ωB97M-V/SMD//B3LYP-D4 with no outer waters predicts that the aqueous equilibrium [Hf(OH)4(H2O)2] + C3H6O3 ⇌ [Hf(C3H4O3)(OH)2(H2O)3] + H2O (ligand, in any protonation state: L-lactate) (remark: not checked against measurements, and ωB97M-V/SMD's mean absolute error on binding constants is 8.1 log units) has a logarithmic equilibrium constant log K at 25 °C of 5.4 and a standard Gibbs free energy of reaction at 25 °C of -30.6 kJ/mol. scalar-relativistic LDA gives a two-atom system of uncharged N and La in free space (lowest-energy state found, classical scattering from the repulsive branch, as a function of c.m. collision energy) (remark: not checked against measurements) a MTCS at 100 eV of 2.92 Å², a MTCS at 300 eV of 1.78 Å², a MTCS at 1000 eV of 0.862 Å² and a MTCS at 3000 eV of 0.391 Å². r2SCAN+rVV10 gives Al-doped polar orthorhombic Hf0.5Zr0.5O2 (Pca2₁) with Al on 6.25% of cation sites and charge-compensating vacancies on 1.56% of O sites (in-plane cell vectors of the polar phase's (111) plane scaled by -2% biaxial strain, own orientation of lowest energy, one special quasi-random Hf15Zr15Al2O63 cell) (remark: the best-oriented polar phase is strongly distorted) a CN_eff(O) of 3.2 and an average bond length of O of 2.101 angstrom. LAK on r2SCAN geometries predicts that an O atom (bonded to 2 Ga and 1 Zn at 1.82 to 2.00 Å) in low-density amorphous structure of InGaZnO4 at 5.24 grams per cubic centimetre (quenched, defect-free, sample ID 6) (remark: such values missed their lab check; a learned potential made the glass; the sign means little, as η is near 1) has a ¹⁷O quadrupole coupling constant (C_Q) of 4.10 MHz. LDA gives polar orthorhombic (Pca21) HfO2 with Er on 6.25% of the cation sites and compensating vacancies on 1.56% of the O sites ((111) film at -2% biaxial strain, one quasi-random Hf30Er2O63 cell, single domain, axis 1 the long one and 3 along the polarization as counted from fluorite) (remark: not checked against measurements) a stiffness tensor element c44 of 91 GPa, a stiffness tensor element c55 of 96 GPa and a stiffness tensor element c66 of 135 GPa. scalar-relativistic r2SCAN predicts that a two-atom system of uncharged Ge and Rh in free space (for the lowest state found, signed by the polarity of the rhodium end) has a permanent dipole moment (PDM) at R = 1.3 Å of -1.56 D, a permanent dipole moment (PDM) at R = 1.4 Å of -1.08 D, a permanent dipole moment (PDM) at R = 1.5 Å of -0.62 D, a permanent dipole moment (PDM) at R = 1.6 Å of -0.23 D, a permanent dipole moment (PDM) at R = 1.8 Å of 0.24 D and a permanent dipole moment (PDM) at R = 2 Å of 0.43 D. r2SCAN+rVV10 predicts that a free-standing (100) film of 8 cation layers cut from tetragonal (P42/nmc) HfO2 (indexed on a 3.6 × 3.6 × 5.2 Å cell, with 3 HCl taken up on each face per 37 Å² cell) (remark: not checked against measurements) has an avg. bond length of surface Cl (bound to 1 cation) of 2.46 angstrom, a mean q_Bader of surface Cl bound to 1 cation of -0.66 e, a ⟨dM–Cl⟩ for surface μ_3-Cl of 2.77 angstrom, a mean net Bader charge of surface Cl coordinated to 3 metal atoms of -0.70 e, a ⟨dM–O⟩ for surface μ_3-O of 2.08 angstrom and a mean net Bader charge of surface O coordinated to 3 metal atoms of -1.30 e. PBEsol on r2SCAN+rVV10 geometries gives an anatase TiO2 supercell of 16 formula units with 1 Mg substituting for Ti and 2 F for O (energetically preferred among sampled configurations, mechanically free, C2 structure, axes a ≤ b of the anatase parent cell) (remark: this method missed its lab check) an ion-clamped dielectric constant in the a direction of 6.37, a b-axis optical permittivity of 6.37 and a high-frequency dielectric constant along c of 5.75.